{"compound": "rock-salt BaS", "space_group": "Fm-3m, cubic", "method": "LDA", "hole mass (harmonic mean over directions) [m_e]": 0.549}
{"compound": "ScInN2", "space_group": "P4/mmm, tetragonal", "method": "PBEsol", "hole mass (harmonic mean over directions) [m_e]": 0.506, "shear modulus (Hill average) [GPa]": 121.1, "Young's modulus (Hill average) [GPa]": 301.0, "elastic constant C11 [GPa]": 383.8, "elastic constant C12 [GPa]": 82.51}